Simulation summary

Np2PuO6 (Immm) | r2SCAN meta-GGA | E(VB) − E(VB−1) in the spin channel of the valence-band maximum 0.00 eV
YHfCu<sub>2</sub>Sn<sub>2</sub> (P-3m1) | r2SCAN meta-GGA | density of electronic states at ε<sub>F</sub> 0.32 per eV per atom
CaLa<sub>4</sub>Y<sub>5</sub> (C2/m) | r2SCAN meta-GGA | nearest-neighbour La–Y distance 3.61 Å | smallest lanthanum–lanthanum separation d<sub>min</sub> 3.65 Å | smallest yttrium–yttrium separation d<sub>min</sub> 3.68 Å | nearest-neighbour Ca–Y distance 3.69 Å
RbTl<sub>2</sub>SnBr<sub>5</sub> (Cmcm) | r2SCAN+rVV10 | E_above_hull 57 meV atom⁻¹ | cohesive energy (E<sub>coh</sub>) 2.93 eV/atom | volumetric mass density 5.29 g/cc | heat of formation with spin-orbit effects included -1.068 eV/atom